W4Te7S in Pm; r2SCAN+rVV10 (remark: doubtful: it includes the strain energy of another functional's geometry); mixing energy relative to WTe2 and WS2 in the Pmn21 structure 37.66 meV atom⁻¹